## rhombohedral W2S3Se (R3m), -2.4% biaxial strain parallel to (0001)
HSE06+D3(BJ) results
calculated minimum direct band gap: 2.560 eV

## monoclinic Mg4SrO5 (C2/m)
GGA-PBEsol results
calculated minimum direct band gap: 3.435 eV

## tetragonal calcium titanium trioxide (I4/mcm), +0.8% axial strain in the [100] direction
GW (G0W0 from r²SCAN) results
calculated minimum direct band gap: 3.959 eV
measured: unstrained CaTiO3 (orthorhombic perovskite, Pnma): smallest direct gap = 3.5 eV (Gamma-Gamma, approximate)

## monoclinic SnHfSr2O6 (C2/m), under 10 GPa pressure
HSE results
calculated minimum direct band gap: 6.547 eV

## hexagonal zinc monosulfide (P63/mmc)
DFT-LDA results
remark: doubtful: the gap is so narrow that the bands may be crossed or inverted
calculated minimum direct band gap: 1.893 eV
measured: ZnS (zincblende, F-43m): band gap = 3.54 eV (300 K, direct)

## C8H4Cl2N2 (C2/c), at 2 GPa
HSE06+D3(BJ) results
calculated minimum direct band gap: 3.356 eV
directionally averaged hole effective mass (harmonic mean): 1.420 m_e

## hexagonal LiICl2 (P63/mmc)
GW (G0W0 from r²SCAN) results
calculated minimum direct band gap: 3.523 eV

## monoclinic AlInCl6 (C2)
rev-vdW-DF2 results
calculated minimum direct band gap: 3.631 eV

## monoclinic Ag2InYBa2S2Se4 (C2/m)
HSE results
calculated minimum direct band gap: 1.397 eV
directionally averaged hole effective mass (harmonic mean): 0.483 m_e

## rhombohedral Sn2SrBaF12 (R-3m)
HSE results
calculated minimum direct band gap: 7.353 eV

## tetragonal Al7AsSb6 (I-4m2)
DSH results
calculated minimum direct band gap: 1.651 eV

## trigonal Sn3TiS8 (P3m1), -1% axial strain in the [1-100] direction
PBE0-1/3 results
calculated minimum direct band gap: 2.755 eV

## orthorhombic C4H12Si (Pnma), under 4 GPa pressure
HSE06+D3 results
calculated minimum direct band gap: 7.944 eV

## orthorhombic titanium orthosilicate (Pmmm)
PBE0 results
calculated minimum direct band gap: 3.614 eV

## CoRh3As4S4 (R3)
HSE results
calculated minimum direct band gap: 2.239 eV
directionally averaged hole effective mass (harmonic mean): 0.365 m_e

## rhombohedral Al5In2Sb6As (R3m)
TASK results
calculated minimum direct band gap: 0.964 eV